DFT results

When rhombohedral Sr₂AuN (112̄0) (No. 166) (3.8 Å film) is calculated with DFT-HSE06, the EA is 1.69 eV.